DFT results

Compound; Symmetry; System; Method; Remark; Result
alpha-alumina; R-3c; zinc-for-aluminum substitution adjacent to a nitrogen-for-oxygen substitution, charge -1, spin 1/2, about C1 symmetry, nucleus: Zn with 5 O at 1.94 to 2.19 Å and 1 N at 2.20 Å, part of the defect, 2.2 Å from the atom with the most spin; HSE06; the isotropic part lacks core polarization; "a_iso(⁶⁷Zn) 2.08 MHz; axial component (A∥ − A_iso)/2 of the ⁶⁷Zn hyperfine tensor 5.52 MHz"
adsorbed SiH2CH3 on the Si-terminated (111) surface of C54-phase TiSi2 at a C6H6 precoverage of 1.7 nm⁻²; -; simulation cell of 1.82 nm² in the surface plane; RPBE//rev-vdW-DF2; "the same calculation in rev-vdW-DF2 missed its lab check on clean surfaces; the clean surface's cell may differ in width"; change in adsorbate binding energy from the clean surface (positive = weakened, negative = strengthened) 0.04 eV
α-cristobalite SiO2(101) with 4.9 single silanols per nm²; -; reaction O-H* + SiMe(OMe)3 + MeNH2 → O-SiMe(OMe)2* + MeOH + MeNH2 (first ligand exchange), 1.63 nm² cell; rev-vdW-DF2//r2SCAN+rVV10; r2SCAN+rVV10 missed its lab check on barriers; "activation energy, greatest rise from a minimum to a saddle point 0.64 eV; ΔE‡ relative to separated reactants -1.15 eV; barrier of the reverse reaction (largest minimum-to-saddle energy rise) 0.44 eV; overall barrier height including desorption, max(Ej − Ei) over all states i and later states j 1.24 eV"
monoclinic hafnium oxide; P21/c; silicon-for-hafnium substitution adjacent to a niobium-for-hafnium substitution, charge -1, spin 1, about C1 symmetry, nucleus: O with 1 Si at 1.86 Å, 2 Hf at 2.23 to 2.36 Å and 1 Nb at 2.24 Å, 2.24 Å from the atom with the most spin; r2SCAN on HSE06 geometries; in a test radical the isotropic part was over 25% off the all-electron value; "isotropic ¹⁷O hyperfine constant A_iso -3.91 MHz; ¹⁷O anisotropic HFCC A_aniso (A∥ = A_iso + 2A_aniso) 1.18 MHz"
TiN(111), with a full layer of NH in the places of the next N; -; F atom (bonded to Ti of the surface) of adsorbed atomic F, coverage 1.08 per nm²; PBEsol ΔSCF on r2SCAN+rVV10 geometries; "its lab check passed, but had no case like this; an idealized termination; a bond of the surface opens; the hole is probably overscreened in this small cell"; F 1s core-level binding energy relative to EF (calibrated against one experimental peak) 685.57 eV
amorphous mixed oxide of indium, gallium and zinc in the atomic proportions 3:2:1; -; "Zn atom (bonded to 5 O; 3.92 Å from the defect) at an O vacancy (charge 0; the missing O was bonded to 1 In, 2 Ga and 1 Zn; nearest metals Ga at 1.8 Å, In at 1.8 Å, Zn at 2.5 Å, Ga at 2.5 Å and Ga at 3.5 Å)"; r2SCAN; "such values missed their lab check; a learned potential made the glass"; "C_Q (e²qQ/h) of ⁶⁷Zn 11.0 MHz; ηQ 0.82"
one scandium atom incorporated on the titanium sublattice of TiSi at 3.1 Å below the Si/Ti-terminated (210) face; -; axes b < c < a; BEEF-vdW on rescaled rev-vdW-DF2 geometries; the same calculation in rev-vdW-DF2 missed its lab check on pure metals; "energy to replace one titanium atom with scandium using the elemental solids as reservoirs 0.18 eV; E_segr from a like site at 5.1 Å depth to this site (negative if exothermic) -0.06 eV"
initially bare Mo(100), then modified (added S: 7.6 per nm²); -; recoil ejection of MoS from the surface, kick along the outward normal to the group MoS as a whole with ligands that it shared with its neighbours, which has 9 Mo-Mo, 3 Mo-S and 4 S-Mo bonds to the surface and whose Mo lies 1.25 Å below the highest atom, 0.79 nm² cell at 0 K, one trajectory after a recoil of 10.25 eV; r2SCAN molecular dynamics; -; maximum substrate atom displacement at the moment of MoS escape 0.39 Å
Si3N4 (amorphous, surface F: 4.3 nm⁻², surface NH: 4.3 nm⁻²); -; etch step (*N)2(*NH)SiF + HF(g) + HF(g) → (*N)(*NH)SiF2 + *NH + HF(g) (HF breaking the Si-N back bond (to *N), with a second HF as the proton's relay), attack on the 1.80 Å bond of the Si with pre-reaction bonds to F (1.59 Å) and N (1.69, 1.80, 1.84 Å), in a cell of 1.16 nm²; HSE06-D3(BJ)//r2SCAN+rVV10; "one patch of a glass that a learned potential made; one site of one small amorphous model; the surface is metastable, as it has a lower form"; "computed Eg of the thin slab before reaction, surface states included 4.96 eV; highest occupied level of the slab relative to the vacuum level before reaction -6.93 eV; lowest unoccupied orbital energy of the initial slab on the absolute vacuum scale -1.96 eV; computed thin-slab bandgap (transition state, surface states included) 5.00 eV"
formation of [Ce(C2H4O7P2)(H2O)4]⁻ and 4 H2O from aqueous [Ce(H2O)8]³⁺ and C2H4O7P2⁴⁻; -; ligand, in any protonation state: 1-hydroxyethane-1,1-diphosphonate; PBE0-D3(BJ)/SMD//B3LYP-D4 with no outer waters; "the same calculation in ωB97M-V/SMD missed its lab check; the method's mean absolute error on like measurements is 10.0 log units"; log10 of the stability constant at 25 °C 34.3
tantalum nitride; P-6m2; cleavage along a (10-10) plane doped with S at N sites, WC-type, 1/4 S per primitive surface cell (2.95 per nm²), neutral, cleavage plane between layers spaced 1.70 Å, one side N-terminated, the other Ta-terminated; r2SCAN; r2SCAN probably overstates the clean faces' magnetism; "largest magnetic moment on any atom after rigid separation by 1.4 Å 0.68 Bohr magnetons; largest magnetic moment on any atom after rigid separation by 2.2 Å 0.41 Bohr magnetons; maximum atomic moment m_max in the large-separation limit of rigid cleavage 0.14 Bohr magnetons"
a-In-Ga-O (cation ratio In:Ga = 1:1); -; "O atom (bonded to 1 In and 2 Ga; 2.63 Å from the defect) at interstitial H (charge -1; as H on metal; nearest metals Ga at 1.5 Å, In at 2.3 Å, Ga at 3.2 Å, In at 3.3 Å and Ga at 3.3 Å)"; LAK on r2SCAN geometries; "such values missed their lab check; a learned potential made the glass; usually not the lowest form at this charge"; electric quadrupole coupling constant C_Q of the O-17 nucleus 3.89 MHz
a single Pt adatom at an A step (with a square microfacet) of Ir(111); -; -; RPBE; the same calculation in r2SCAN+rVV10 missed its lab check on barriers; "terrace hopping barrier, upper terrace 0.260 eV; diffusion barrier for hopping along the lower step edge 0.784 eV; E_hop for descent over the step (from the upper edge) 0.287 eV; step-edge (Ehrlich–Schwoebel) barrier for interlayer hopping, descent saddle minus terrace saddle -0.233 eV; step-down diffusion barrier via atomic exchange, relative to the upper-edge site 0.788 eV; Ehrlich–Schwöbel barrier via atomic exchange (saddle-point energy at the step minus that on the terrace) 0.268 eV"
the reaction HCOOH* → HCO* + OH* on Rh(111) precovered with 3.0 PF3 per nm²; -; 1.01 nm² cell; optB88-vdW//rev-vdW-DF2; not checked against measurements; ΔE of reaction with adsorbates at infinite separation 0.06 eV
zinc-blende SiGe; F-43m; manganese-for-silicon substitution, an ordered alloy, charge -2, spin 5/2, about Td symmetry, nucleus: Ge with 4 Si at 2.39 to 2.41 Å, 6.06 Å from the atom with the most spin, mean of 12 alike; PBEsol on HSE06 geometries; -; net spin within the atom's Voronoi cell 0.011 electrons
the reaction cyclo[C(CH2CH3)CH2CH2CH2CH]* → cyclo[C(CH2CH3)CH2CH2CHCH]* + H* on Co/Si-terminated CoSi2(110); -; -; optB88-vdW//rev-vdW-DF2; not checked against measurements; ΔE of reaction with adsorbates at infinite separation 0.47 eV